{"compound": "Al4P2AsSb", "space_group": "Pmm2", "system": "at 2 GPa", "method": "CHGNet 0.3.0+D3(BJ) (machine-learned potential)", "lowest zone-center optical phonon frequency (negative if imaginary) [1/cm]": 17.29}